DFT results

r2SCAN+rVV10 predicts that the reaction [C4H9S]* + TiI4 → I* + [C4H9S]TiI3 at a full inhibitor layer of butanethiol (bound by BuSH → C4H9S* + ½ H2; 6.1 per nm²) on clean copper (111) surface (1.48 nm² supercell) (remark: not checked against measurements; a higher saddle may lie on the way; an inhibitor lifts off the surface, over an unknown barrier; includes a rearrangement of the surface; the top may be a constrained point on the way into the layer) has a transition-state energy (relative to the separated reactants) of 2.02 eV.
optB88-vdW//r2SCAN+rVV10 predicts that the reaction Ru(EtCp)2 → C14H17Ru* + H* (by C-H scission; Ru(EtCp)2 = bis(ethylcyclopentadienyl)ruthenium) at a full inhibitor layer of imidazole (bound by imidazole → C3H3N2* + ½ H2; 4.4 per nm²) on clean ruthenium (0001) surface (1.57 nm² supercell) (remark: not checked against measurements; the inhibitors move aside, over an unknown barrier; the top may be a constrained point on the way into the layer) has a transition-state energy (relative to the separated reactants) of 1.12 eV, an activation barrier (from the adsorbed state) of 2.08 eV and a shift of the transition-state energy by the inhibitor (inhibited less uninhibited surface, each at its best site) of 2.80 eV.
rev-vdW-DF2//r2SCAN+rVV10 predicts that the reaction O-[C5H10F3Si]* + Ru(EtCp)2 → O-Ru(EtCp)* + [C5H10F3Si]EtCp (Ru(EtCp)2 = bis(ethylcyclopentadienyl)ruthenium) at a full inhibitor layer of (dimethylamino)dimethyl(3,3,3-trifluoropropyl)silane (bound by SiMe2(C2H4CF3)(NMe2) + H* → SiC5H10F3* + C2H7N; 2.1 per nm²) on OH-terminated amorphous SiO2 (4.1 OH nm⁻²) (1.45 nm² supercell) (remark: not checked against measurements; a higher saddle may lie on the way; one patch of a glass that a learned potential made; the slab has a lower form) has a transition-state energy (relative to the separated reactants) of 2.71 eV and an activation barrier (from the adsorbed state) of 3.39 eV.
optB88-vdW//r2SCAN+rVV10 predicts that the reaction [C5H13O2Si]* + MoCl5 → Cl* + [C5H13O2Si]MoCl4* at a full inhibitor layer of trimethoxy(propyl)silane (bound by Si(nPr)(OMe)3 + H* → SiC5H13O2* + CH4O; 2.5 per nm²) on OH-terminated amorphous HfO2 (6.7 OH nm⁻²) (1.19 nm² supercell) (remark: not checked against measurements; an unconfirmed saddle; one patch of a glass that a learned potential made) has a transition-state energy (relative to the separated reactants) of 0.48 eV and an activation barrier (from the adsorbed state) of 1.31 eV.
optB88-vdW//r2SCAN+rVV10 gives the reaction O-H* + MoCl5 → O-MoCl4* + HCl at a full inhibitor layer of FC6H4NH2 (bound by FC6H4NH2 + OH* → C6H5NF* + H2O; 3.6 per nm²) on OH-terminated amorphous Al2O3 (7.2 OH nm⁻²) (1.11 nm² supercell) (remark: not checked against measurements; from a constrained structure, not a true saddle; one patch of a glass that a learned potential made; the slab has a lower form) a transition-state energy (relative to the separated reactants) of 0.61 eV and a shift of the transition-state energy by the inhibitor (inhibited less uninhibited surface, each at its best site) of 1.84 eV.
rev-vdW-DF2//r2SCAN+rVV10 gives the reaction Ru(EtCp)2 → C14H17Ru* + H* (by C-H scission, on the surface's metal atoms; Ru(EtCp)2 = bis(ethylcyclopentadienyl)ruthenium) at a full inhibitor layer of 1-octanethiol (bound by OctSH → C8H17S* + ½ H2; 5.6 per nm²), less one molecule per cell, on clean (100) surface of TiN (1.78 nm² supercell) (remark: not checked against measurements; from a constrained structure, not a true saddle; the reference layer relaxed to a lower form) a transition-state energy (relative to the separated reactants) of 2.79 eV, an activation barrier (from the adsorbed state) of 3.31 eV and a shift of the transition-state energy by the inhibitor (inhibited less uninhibited surface, each at its best site) of 2.31 eV.
rev-vdW-DF2//r2SCAN+rVV10 predicts that the reaction MoO2Cl2 → MoO2Cl* + Cl* at a full inhibitor layer of aniline (bound by aniline → C6H6N* + ½ H2; 3.5 per nm²), less one molecule per cell, on W(110), with half a layer of O in threefold hollows (2×1) (1.70 nm² cell) (remark: not checked against measurements; an unconfirmed saddle) has a transition-state energy (relative to the separated reactants) of -1.68 eV, an activation barrier (from the adsorbed state) of 0.46 eV and a shift of the transition-state energy by the inhibitor (inhibited less uninhibited surface, each at its best site) of 0.08 eV.
rev-vdW-DF2//r2SCAN+rVV10 predicts that the reaction Ru(EtCp)2 → C14H17Ru* + H* (by C-H scission; Ru(EtCp)2 = bis(ethylcyclopentadienyl)ruthenium) at a full inhibitor layer of butanethiol (bound by BuSH → C4H9S* + H*; 2.5 per nm²) on clean (100) surface of TiC (1.21 nm² supercell) (remark: not checked against measurements; an unconfirmed saddle) has a transition-state energy (relative to the separated reactants) of 1.45 eV, an activation barrier (from the adsorbed state) of 2.38 eV and a shift of the transition-state energy by the inhibitor (inhibited less uninhibited surface, each at its best site) of 0.71 eV.
ωB97M-V//r2SCAN+rVV10 gives the reaction Ru(tmm)(CO)3 → Ru(tmm)(CO)2* + CO (Ru(tmm)(CO)3 = tricarbonyl(trimethylenemethane)ruthenium) at a full inhibitor layer of butanethiol (bound by BuSH + OH* → C4H9S* + H2O; 5.8 per nm²) on (0001) facet of hexagonal La2O3 bearing 10.0 hydroxyl (OH) groups per square nanometer (1.20 nm² supercell) (remark: not checked against measurements; from a constrained structure, not a true saddle; the slab has a lower form; the surface has many forms, and lower ones may exist) a transition-state energy (relative to the separated reactants) of 7.84 eV, an activation barrier (from the adsorbed state) of 8.26 eV and a shift of the transition-state energy by the inhibitor (inhibited less uninhibited surface, each at its best site) of 7.04 eV.
optB88-vdW//r2SCAN+rVV10 gives the reaction [C4H11O3P]* + Ru(tmm)(CO)3 → [C4H11O3P]Ru(tmm)(CO)2* + CO (Ru(tmm)(CO)3 = tricarbonyl(trimethylenemethane)ruthenium) at a full inhibitor layer of butylphosphonic acid (bound by BuPO3H2 + OH* → PC4H10O3* + H2O; 3.8 per nm²) on non-crystalline RuO2 skin on Ru(0001) carrying 3.8 OH groups per nm² (native oxide of ruthenium, modelled) (1.57 nm² supercell) (remark: not checked against measurements; its electronic state is in doubt; one patch of a glass that a learned potential made) a transition-state energy (relative to the separated reactants) of 0.96 eV, an activation barrier (from the adsorbed state) of 1.83 eV, a reaction energy (from the separated reactants to the adsorbed products) of 0.35 eV and a reaction energy (from the separated reactants to the separated products) of 0.77 eV.
r2SCAN+rVV10 gives the reaction MoCl5 → MoCl4* + Cl* at a full inhibitor layer of (dimethylamino)dimethyl(3,3,3-trifluoropropyl)silane (bound by SiMe2(C2H4CF3)(NMe2) → SiC7H15NF3* + ½ H2; 2.0 per nm²) on clean molybdenum (110) surface (1.54 nm² supercell) (remark: not checked against measurements; the top may be a constrained point on the way into the layer) a transition-state energy (relative to the separated reactants) of -1.31 eV.
r2SCAN+rVV10 gives the reaction Hf(NMe2)4 → Hf(NMe2)3* + NMe2* (Hf(NMe2)4 = tetrakis(dimethylamido)hafnium) at a full inhibitor layer of butanethiol (bound by BuSH → C4H9S* + H*; 3.6 per nm²), less one molecule per cell, on CoSi2(111) (bare, Si-Co-Si termination) (1.10 nm² supercell) (remark: not checked against measurements; an unconfirmed saddle) a transition-state energy (relative to the separated reactants) of 0.24 eV, an activation barrier (from the adsorbed state) of 1.32 eV and a shift of the transition-state energy by the inhibitor (inhibited less uninhibited surface, each at its best site) of 3.56 eV.
rev-vdW-DF2//r2SCAN+rVV10 gives the reaction MoCl5 → MoCl4* + Cl* at a full inhibitor layer of bis(dimethylamino)dimethylsilane (bound by SiMe2(NMe2)2 + H* → SiC4H12N* + C2H7N; 2.0 per nm²), less one molecule per cell, on model native oxide of Mo: a-MoO3, 4.1 OH nm⁻² (1.46 nm² supercell) (remark: not checked against measurements; one patch of a glass that a learned potential made; the reference layer relaxed to a lower form; the top may be a constrained point on the way into the layer) a transition-state energy (relative to the separated reactants) of -0.52 eV, an activation barrier (from the adsorbed state) of 0.72 eV and a shift of the transition-state energy by the inhibitor (inhibited less uninhibited surface, each at its best site) of 0.23 eV.
r2SCAN+rVV10 predicts that the reaction O-[C3H9Si]* + Ru(EtCp)2 → O-Ru(EtCp)* + [C3H9Si]EtCp (Ru(EtCp)2 = bis(ethylcyclopentadienyl)ruthenium) at a full inhibitor layer of (dimethylamino)trimethylsilane (bound by SiMe3(NMe2) + H* → SiC3H9* + C2H7N; 2.3 per nm²) on hydroxylated rutile SnO2(110), with 4.7 terminal OH and 4.7 bridging OH per nm² (1.29 nm² supercell) (remark: not checked against measurements; from a constrained structure, not a true saddle; sensitive to the slab's thickness) has a transition-state energy (relative to the separated reactants) of 5.43 eV and an activation barrier (from the adsorbed state) of 5.94 eV.
HSE06-D3(BJ)//r2SCAN+rVV10 gives the reaction O-H* + MoO2Cl2 → O-MoOCl2(OH)* on GaN(0001), with OH on three in four of the top Ga atoms and H2O on the rest (1.05 nm² cell) (remark: r2SCAN+rVV10 missed its lab check on barriers; other bonds change too; the polar slab has an unscreened field; the slab has a lower form) a transition-state energy (relative to the separated reactants) of -0.81 eV.
rev-vdW-DF2//r2SCAN+rVV10 predicts that the reaction [C4H9S]* + MoO2Cl2 → Cl* + [C4H9S]MoO2Cl at a full inhibitor layer of butanethiol (bound by BuSH + OH* → C4H9S* + H2O; 5.7 per nm²), less one molecule per cell, on wurtzite CoO(0001) with 5.7 bridging OH per nm² (a model of native cobalt oxide) (1.40 nm² supercell) (remark: not checked against measurements; from a constrained structure, not a true saddle; its electronic state is in doubt; the top may be a constrained point on the way into the layer; this method nearly closes the oxide's gap) has a transition-state energy (relative to the separated reactants) of 0.58 eV.
ωB97M-V//r2SCAN+rVV10 gives the reaction Ru(EtCp)2 → Ru(EtCp)* + EtCp* (opening one of the surface's Si-N bonds; Ru(EtCp)2 = bis(ethylcyclopentadienyl)ruthenium) on a-Si3N4 with 4.3 F/nm² and 4.3 NH/nm² (1.16 nm² supercell) (remark: r2SCAN+rVV10 missed its lab check on barriers; its edge-sharing tetrahedra may be unusually reactive; one patch of a glass that a learned potential made; the slab has a lower form) a transition-state energy (relative to the separated reactants) of 2.17 eV.
rev-vdW-DF2//r2SCAN+rVV10 predicts that the reaction [C2H3O2]* + Ru(tmm)(CO)3 → [C2H3O2]Ru(tmm)(CO)2* + CO (Ru(tmm)(CO)3 = tricarbonyl(trimethylenemethane)ruthenium) at a full inhibitor layer of acetic acid (bound by AcOH → C2H3O2* + ½ H2; 7.2 per nm²), less one molecule per cell, on clean platinum (111) surface (1.67 nm² supercell) (remark: not checked against measurements; an unconfirmed saddle) has a transition-state energy (relative to the separated reactants) of 1.65 eV.
r2SCAN+rVV10 predicts that the reaction [C4H9S]* + HfCl4 → Cl* + [C4H9S]HfCl3 at a full inhibitor layer of butanethiol (bound by BuSH → C4H9S* + ½ H2; 5.7 per nm²) on clean iridium (111) surface (1.59 nm² supercell) (remark: not checked against measurements; the top may be a constrained point on the way into the layer) has a transition-state energy (relative to the separated reactants) of 2.40 eV.
rev-vdW-DF2//r2SCAN+rVV10 predicts that the reaction [C2H3O2]* + MoCl5 → Cl* + [C2H3O2]MoCl4 at a full inhibitor layer of acetic acid (bound by AcOH + OH* → C2H3O2* + H2O; 3.4 per nm²), less one molecule per cell, on amorphous WO3 with 4.1 OH per nm² (a model of tungsten's native oxide) (1.46 nm² cell) (remark: not checked against measurements; from a constrained structure, not a true saddle; one patch of a glass that a learned potential made) has a transition-state energy (relative to the separated reactants) of 0.32 eV and an activation barrier (from the adsorbed state) of 1.26 eV.